Calculated properties

[DFT-r2SCAN] Sc10V10C19 in R-3m: bulk elastic modulus = 193 GPa
[DFT-PBEsol] CaLa6ThC10 in P2/m, #10: bulk elastic modulus = 83 GPa